First-principles data

Compound, Symmetry, Method, Formation energy from the elements [eV per atom]
H₂SnMoO₆, "R3̄, No. 148", DFT-PBE, -1.2